First-principles data

SrF2(111), reaction Sr* + 2 F* + NH3(g) → Sr vacancy + SrF(NH2)(g) + HF(g) at a top Sr atom (originally bonded to 7 F), simulation cell with a 1.29 nm² cross-section parallel to the surface / RPBE//r2SCAN+rVV10 (remark: r2SCAN+rVV10 missed its lab check on which materials etch) / ΔE_rxn per atom removed (overall reaction): 6.69 eV
α-AlF3(01-12) with one extra AlF3 formula unit, reaction Al* + 3 F* + CF3COOH(g) → AlF2(CF3COO)(g) + HF(g) at the added Al atom (originally bonded to 5 F), simulation cell with a 1.92 nm² cross-section parallel to the surface / ωB97M-V//r2SCAN+rVV10 (remark: r2SCAN+rVV10 missed its lab check on which materials etch) / ΔE_rxn per atom removed (overall reaction): 3.11 eV
PdCl2 (bulk) (Pnnm), etch reaction PdCl2(s) + N2H4(g) → PdCl2(N2H4)(g) / r2SCAN+rVV10 / ΔE_rxn per atom removed (overall reaction): 0.89 eV
ZrF4 in amorphous form, reaction Zr* + 4 F* + HNMe2(g) → Zr vacancy + ZrF3(NMe2)(g) + HF(g) at a top Zr atom (originally bonded to 6 F), simulation cell with a 1.39 nm² cross-section parallel to the surface / HSE06-D3(BJ)//r2SCAN+rVV10 (remark: r2SCAN+rVV10 missed its lab check on which materials etch; one site of one small amorphous model) / ΔE_rxn per atom removed (overall reaction): 3.80 eV
HfOF2 in amorphous form, reaction Hf* + 4 F* + 2 Sn(acac)2(g) → Hf vacancy + HfF2(acac)2(g) + 2 SnF(acac)(g) at a top Hf atom (originally bonded to 6 F), simulation cell with a 1.39 nm² cross-section parallel to the surface / rev-vdW-DF2//r2SCAN+rVV10 (remark: r2SCAN+rVV10 missed its lab check on which materials etch; one site of one small amorphous model) / ΔE_rxn per atom removed (overall reaction): 1.38 eV
β-ZrF4(-111), reaction Zr* + 4 F* + 2 H(Me2amd)(g) → Zr vacancy + ZrF2(Me2amd)2(g) + 2 HF(g) (Me2amd = N,N'-dimethylacetamidinate) at a top Zr atom (originally bonded to 6 F), 1.80 nm² cell / ωB97M-V//r2SCAN+rVV10 (remark: r2SCAN+rVV10 missed its lab check on which materials etch) / ΔE_rxn per atom removed (overall reaction): 3.48 eV
fluorinated m-HfO2(-111), F areal density 18.3 × 10¹⁴ cm⁻², reaction Hf* + 4 F* + 2 HCOOH(g) → Hf vacancy + HfF2(HCOO)2(g) + 2 HF(g) at a top Hf atom (originally bonded to 6 F; already out on the surface, 6.3 Å from its lattice site), on a reconstructed surface, cell area 1.31 nm² / RPBE//r2SCAN+rVV10 (remark: r2SCAN+rVV10 missed its lab check on which materials etch; the surface has many rebuilt forms, and lower ones may exist; the surface is metastable, as it has a lower form) / ΔE_rxn per atom removed (overall reaction): 1.69 eV
ZnF2(101), reaction Zn* + 2 F* + Hacac(g) → Zn vacancy + ZnF(acac)(g) + HF(g) at a top Zn atom (originally bonded to 5 F), simulation cell with a 1.32 nm² cross-section parallel to the surface / RPBE//r2SCAN+rVV10 (remark: r2SCAN+rVV10 missed its lab check on which materials etch) / ΔE_rxn per atom removed (overall reaction): 1.79 eV
ScF3 (bulk) (Pm-3m), etch reaction ScF3(s) + H2O(g) → ScF2(OH)(g) + HF(g) / rev-vdW-DF2//r2SCAN+rVV10 (remark: only r2SCAN+rVV10 has a lab check's verdict) / ΔE_rxn per atom removed (overall reaction): 3.85 eV
CdF2 (bulk) (Fm-3m), etch reaction CdF2(s) + HCOOH(g) → CdF(HCOO)(g) + HF(g) / ωB97M-V//r2SCAN+rVV10 (remark: only r2SCAN+rVV10 has a lab check's verdict) / ΔE_rxn per atom removed (overall reaction): 2.85 eV
fivefold site on the (01-12) surface of GaF3, reaction Ga* + 3 F* + 3 H2(g) → Ga vacancy + GaH3(g) + 3 HF(g) at a top Ga atom (originally bonded to 5 F), simulation cell with a 2.01 nm² cross-section parallel to the surface / HSE06-D3(BJ)//r2SCAN+rVV10 (remark: r2SCAN+rVV10 missed its lab check on which materials etch) / ΔE_rxn per atom removed (overall reaction): 5.75 eV
CuCl(110), reaction Cu* + Cl* + 2 PMe3(g) → Cu vacancy + CuCl(PMe3)2(g) at a top Cu atom (originally bonded to 3 Cl), simulation cell with a 1.60 nm² cross-section parallel to the surface / RPBE//r2SCAN+rVV10 (remark: not checked against measurements; the whole slab distorted, so it may not be the real surface) / ΔE_rxn per atom removed (overall reaction): -0.94 eV
CoCl2(10-14) with a single extra CoCl2 formula unit, reaction Co* + 2 Cl* + H2(g) → CoHCl(g) + HCl(g) at the added Co atom (originally bonded to 4 Cl), simulation cell with a 1.49 nm² cross-section parallel to the surface / RPBE//r2SCAN+rVV10 (remark: r2SCAN+rVV10 missed its lab check on which materials etch; a structure isn't fully relaxed; its electronic state is in doubt) / ΔE_rxn per atom removed (overall reaction): 1.93 eV
MnCl2(10-14), reaction Mn* + 2 Cl* + 2 C2H6(g) → Mn vacancy + Mn(C2H5)2(g) + 2 HCl(g) at a top Mn atom (originally bonded to 5 Cl), simulation cell with a 1.58 nm² cross-section parallel to the surface / ωB97M-V//r2SCAN+rVV10 (remark: r2SCAN+rVV10 missed its lab check on which materials etch) / ΔE_rxn per atom removed (overall reaction): 7.76 eV
Cl-terminated (-111) surface of monoclinic HfO2 with 9.2 Cl atoms per nm², reaction Hf* + 4 Cl* + NH3(g) → Hf vacancy + HfCl3(NH2)(g) + HCl(g) at a top Hf atom (originally bonded to 4 O and 3 Cl), simulation cell with a 1.31 nm² cross-section parallel to the surface / r2SCAN+rVV10 (remark: this method missed its lab check on which materials etch; includes the strain of a crowded layer; may include a rearrangement of the surface) / ΔE_rxn per atom removed (overall reaction): 2.43 eV
NiF2(110), reaction Ni* + 2 F* + 2 pyridine(g) → Ni vacancy + NiF2(py)2(g) (py = pyridine) at a top Ni atom (originally bonded to 5 F), simulation cell with a 1.20 nm² cross-section parallel to the surface / rev-vdW-DF2//r2SCAN+rVV10 (remark: not checked against measurements; a structure isn't fully relaxed; another spin state is close in energy; its electronic state is in doubt) / ΔE_rxn per atom removed (overall reaction): 1.10 eV
fluorinated α-Al2O3(0001), θ(F) = 10.2 nm⁻², reaction Al* + 3 F* + 2 PEt3(g) → Al vacancy + AlF3(PEt3)2(g) at a top Al atom (originally bonded to 3 F and 3 O), on a reconstructed surface, cell area 1.37 nm² / HSE06-D3(BJ)//r2SCAN+rVV10 (remark: not checked against measurements; the surface has many rebuilt forms, and lower ones may exist) / ΔE_rxn per atom removed (overall reaction): 2.14 eV
SnF4 (bulk) (I4/mmm), etch reaction SnF4(s) + 4 CH3OH(g) → Sn(OCH3)4(g) + 4 HF(g) / ωB97M-V//r2SCAN+rVV10 (remark: only r2SCAN+rVV10 has a lab check's verdict) / ΔE_rxn per atom removed (overall reaction): 3.14 eV
CrF3(01-12) at its fivefold site, reaction Cr* + 3 F* + 3 HCl(g) → Cr vacancy + CrCl3(g) + 3 HF(g) at a top Cr atom (originally bonded to 5 F), 1.27 nm² cell / HSE06-D3(BJ)//r2SCAN+rVV10 (remark: r2SCAN+rVV10 missed its lab check on which materials etch; includes a rearrangement of the surface) / ΔE_rxn per atom removed (overall reaction): 5.42 eV
bare (010) surface of β-Ga2O3, reaction Ga* + 3 HCl(g) + N2H4(g) → Ga vacancy holding 3 H + GaCl3(N2H4)(g) at a top Ga atom (originally bonded to 3 O), simulation cell with a 1.37 nm² cross-section parallel to the surface / HSE06-D3(BJ)//r2SCAN+rVV10 (remark: not checked against measurements; the surface is metastable, as it has a lower form) / ΔE_rxn per atom removed (overall reaction): -5.46 eV
bulk FeF3 (R-3c), etch reaction FeF3(s) + CH4(g) → FeF2(CH3)(g) + HF(g) / RPBE//r2SCAN+rVV10 (remark: only r2SCAN+rVV10 has a lab check's verdict) / ΔE_rxn per atom removed (overall reaction): 2.14 eV
bulk PbF2 (Fm-3m), etch reaction PbF2(s) + 2 H(Me2amd)(g) → Pb(Me2amd)2(g) + 2 HF(g) (Me2amd = N,N'-dimethylacetamidinate) / r2SCAN+rVV10 / ΔE_rxn per atom removed (overall reaction): 3.05 eV
Y2O3 (bulk) (Ia-3), etch reaction 1/2 Y2O3(s) + 3 HCl(g) + THF(g) → YCl3(THF)(g) + 1.5 H2O(g) / HSE06-D3(BJ)//r2SCAN+rVV10 (remark: only r2SCAN+rVV10 has a lab check's verdict) / ΔE_rxn per atom removed (overall reaction): -0.33 eV
fluorinated (110) face of rutile-phase SnO2 carrying 9.3 fluorine atoms per square nanometer, reaction Sn* + 4 F* + CF3COOH(g) → Sn vacancy + SnF3(CF3COO)(g) + HF(g) at a top Sn atom (originally bonded to 5 O and 1 F), simulation cell with a 1.29 nm² cross-section parallel to the surface / rev-vdW-DF2//r2SCAN+rVV10 (remark: r2SCAN+rVV10 missed its lab check on which materials etch; sensitive to the slab's thickness) / ΔE_rxn per atom removed (overall reaction): 4.66 eV
MgF2(110), reaction Mg* + 2 F* + 2 N2H4(g) → Mg vacancy + MgF2(N2H4)2(g) at a top Mg atom (originally bonded to 5 F), 1.58 nm² cell / rev-vdW-DF2//r2SCAN+rVV10 (remark: not checked against measurements) / ΔE_rxn per atom removed (overall reaction): 2.98 eV
HfF4(100) with a single extra HfF4 formula unit, reaction Hf* + 4 F* + Ga(NMe2)3(g) → HfF3(NMe2)(g) + GaF(NMe2)2(g) at the added Hf atom (originally bonded to 6 F), simulation cell with a 1.52 nm² cross-section parallel to the surface / r2SCAN+rVV10 (remark: this method missed its lab check on which materials etch) / ΔE_rxn per atom removed (overall reaction): 2.48 eV
δ-ZnCl2(100) surface, reaction Zn* + 2 Cl* + 2 H2O(g) → Zn vacancy + Zn(OH)2(g) + 2 HCl(g) at a top Zn atom (originally bonded to 4 Cl), simulation cell with a 1.82 nm² cross-section parallel to the surface / rev-vdW-DF2//r2SCAN+rVV10 (remark: r2SCAN+rVV10 missed its lab check on which materials etch) / ΔE_rxn per atom removed (overall reaction): 4.00 eV
InF3 (bulk) (R-3c), etch reaction InF3(s) + 2 Hdmae(g) → InF(dmae)2(g) + 2 HF(g) (dmae = 2-dimethylaminoethoxide) / r2SCAN+rVV10 / ΔE_rxn per atom removed (overall reaction): 2.28 eV
LaCl3 (bulk) (P63/m), etch reaction LaCl3(s) + SMe2(g) → LaCl3(SMe2)(g) / r2SCAN+rVV10 / ΔE_rxn per atom removed (overall reaction): 2.38 eV
CaF2 (bulk) (Fm-3m), etch reaction CaF2(s) + 2 H(Me2amd)(g) → Ca(Me2amd)2(g) + 2 HF(g) (Me2amd = N,N'-dimethylacetamidinate) / rev-vdW-DF2//r2SCAN+rVV10 (remark: only r2SCAN+rVV10 has a lab check's verdict) / ΔE_rxn per atom removed (overall reaction): 4.84 eV
CuI (bulk) (F-43m), etch reaction CuI(s) + 2 pyridine(g) → CuI(py)2(g) (py = pyridine) / RPBE//r2SCAN+rVV10 (remark: only r2SCAN+rVV10 has a lab check's verdict) / ΔE_rxn per atom removed (overall reaction): -0.27 eV
YF3 (bulk) (Pnma), etch reaction YF3(s) + 3 HI(g) → YI3(g) + 3 HF(g) / RPBE//r2SCAN+rVV10 (remark: only r2SCAN+rVV10 has a lab check's verdict) / ΔE_rxn per atom removed (overall reaction): 3.10 eV